DFT results

amorphous InGaZnO4 with a surface OH density of 6.9 nm⁻², O atom (bonded to H and C; donating an H bond to O) of intact adsorbed hexafluoroacetylacetone (enol), adsorption density 0.86 nm⁻² by r2SCAN ΔSCF on r2SCAN+rVV10 geometries (remark: not checked against measurements; one small patch, and a learned potential made the glass; the surface is metastable, as it has a lower form; at best metastable, as a reacted form is lower; a bond of the surface opens) → core-level O 1s binding-energy shift (relative to O bonded to H and C in gaseous Hhfac) -2.57 eV, initial-state part of the O 1s shift (relative to O bonded to H and C in gaseous Hhfac) -1.65 eV, final-state (screening) part of the O 1s shift (relative to O bonded to H and C in gaseous Hhfac) -0.92 eV